DFT results

## NbMoB (Cmcm)
DFT-PBEsol results
G: 160 GPa
Young's modulus of elasticity: 402 GPa

## Pb2ZnO2Cl2 (C2/m)
r2SCAN+rVV10 results
G: 20 GPa
Young's modulus of elasticity: 52 GPa

## ZrSi2-type hafnium digermanide
r2SCAN+rVV10 results
G: 78 GPa
Young's modulus of elasticity: 194 GPa

## lithium gallate (Pna2₁)
DFT-r2SCAN results
G: 50 GPa
Young's modulus of elasticity: 129 GPa

## LaZn3In (I4mm)
r2SCAN+rVV10 results
G: 36 GPa
Young's modulus of elasticity: 93 GPa

## Ca10Pb3Bi3 (P-62m)
r2SCAN+rVV10 results
G: 25 GPa
Young's modulus of elasticity: 60 GPa

## In4As3P (P-43m)
r2SCAN+rVV10 results
G: 30 GPa
Young's modulus of elasticity: 77 GPa

## LiNb₅Ru₆ (Immm)
DFT-r2SCAN results
G: 83 GPa
Young's modulus of elasticity: 222 GPa

## ThNi₅Si₃ (Cmcm)
DFT-r2SCAN results
G: 64 GPa
Young's modulus of elasticity: 171 GPa

## BeAlSiO4(OH) (P21/c)
DFT-r2SCAN results
G: 101 GPa
Young's modulus of elasticity: 249 GPa

## FeCoB (Ima2)
DFT-r2SCAN results
G: 145 GPa
Young's modulus of elasticity: 367 GPa

## Cd₂ZnSe₃ (Cc)
DFT-r2SCAN results
G: 19 GPa
Young's modulus of elasticity: 51 GPa

## ZnHf(BO3)2 (R-3)
r2SCAN+rVV10 results
G: 77 GPa
Young's modulus of elasticity: 202 GPa

## WB4 (P63/mmc)
r2SCAN+rVV10 results
G: 232 GPa
Young's modulus of elasticity: 556 GPa

## AgCuHgSiSe4 (Pc)
r2SCAN+rVV10 results
G: 18 GPa
Young's modulus of elasticity: 50 GPa

## Zr₄O (Pm3̄m)
DFT-r2SCAN results
G: 67 GPa
Young's modulus of elasticity: 173 GPa